At the mBJ level, a neutral missing P atom in B₂NP [R3m] (52 atoms/cell) (remark: doubtful) shows a net spin moment of the cell of 1 μB.

At the DFT-PBEsol level, a neutral missing Ru atom in ZrRuO₄ [Cmmm] (24 atoms/cell) (remark: doubtful: the moment doesn't fit the electron count, so bands are partly filled on this k-mesh) shows a net spin moment of the cell of 0.755 μB and a largest spin moment on one atom of 1.268 μB.

According to DFT-PBEsol, a neutral missing As atom in ordered InP₀.₅As₀.₅ [P-4m2] (32 atoms/cell) (remark: doubtful) has a net spin moment of the cell of 0.224 μB and a largest spin moment on one atom of 0.012 μB.

According to DFT-PBE, a neutral missing Zn atom (site 5 of 5) in MgZn₅S₄Te₂ [P3m1] (36 atoms/cell) (remark: doubtful) has a net spin moment of the cell of 0.239 μB and a largest spin moment on one atom of 0.036 μB.